Calculations on AgRhCl6 in C2/m with r2SCAN+rVV10 yield a volume of 25 Å³/atom.